Simulation summary

amorphous InGaO_x (In/Ga = 1/5), O atom (of a hydroxyl; neighbours Ga at 1.87 Å (which has 4 O), In at 2.19 Å (5 O); H at 0.999 Å; 1.0 Å from the defect) at interstitial H (charge +1; as a hydroxyl; nearest metals Ga at 2.4 Å, In at 2.6 Å, Ga at 2.7 Å, Ga at 2.9 Å and Ga at 3.0 Å), 1 eV broadening, energy scale calibrated to ZnO's measured peak by r2SCAN with a full core hole (remark: such values missed their lab check; a learned potential made the glass) => onset of the O K-edge absorption (where the cross-section reaches 0.25 Mb) 533.56 eV, centroid of the O K-edge absorption (over 528 to 548 eV) 539.56 eV, peak energy of the O K-edge absorption (the only peak) 539.0 eV